Simulation summary

Crystal & Symmetry & Case & Method & Work function [eV] \\
\hline
SrPd2GaAl & P4/nmm & (001) surface, ending in half a plane of Sr over Pd & r2SCAN & 2.6 \\
Hf$_{4}$CuSi$_{4}$ & C2/m, #12 & (010) slab, outermost layer Hf$_{4}$CuSi$_{4}$, subsurface Hf$_{4}$CuSi$_{4}$ & r2SCAN & 4.2 \\
TaSb$_{2}$ & C2/m, #12 & (10$\bar{1}$) slab, outermost layer Sb, subsurface Sb and Ta & r2SCAN & 4.9 \\
La$_{3}$TiSb$_{5}$ & P6$_{3}$/mcm, #193 & (10$\bar{1}$1) slab, outermost layer La, subsurface Sb & r2SCAN+rVV10 & 3.7 \\
Zr$_{5}$Ge$_{3}$ & P6$_{3}$/mcm, #193 & (0001) slab, outermost layer a half-occupied layer of Zr, subsurface Zr$_{3}$Ge$_{3}$ & r2SCAN & 3.3 \\
GdNi4P2 & P42/mnm & (211) surface, ending in Ni over NiP & r2SCAN & 4.1 \\
Sr$_{2}$Cu$_{3}$O$_{4}$Cl$_{2}$ & I4/mmm, #139 & (112) slab, outermost layer Cu$_{2}$O$_{2}$, subsurface Sr & r2SCAN & 4.4 \\
skutterudite IrP3 & Im-3 & (100) surface, ending in half a plane of P over P and Ir & r2SCAN & 5.3 \\
BaSi$_{7}$N$_{10}$ & Pc, #7 & (10$\bar{1}$) slab, outermost layer a half-occupied layer of Si, subsurface N & r2SCAN & 6.0 \\
MgZr$_{3}$N$_{4}$ & I4/mmm, #139 & (100) slab, outermost layer MgZr$_{3}$N$_{4}$, subsurface MgZr$_{3}$N$_{4}$ & r2SCAN & 2.1 \\
ZnNi$_{2}$O$_{4}$ & I4$_{1}$/a, #88 & (001) slab, outermost layer Zn, subsurface 2 O & r2SCAN & 4.6 \\
SnNb$_{5}$Se$_{8}$ & C2/m, #12 & (201) slab, outermost layer Se, subsurface Se and Nb & r2SCAN & 4.7 \\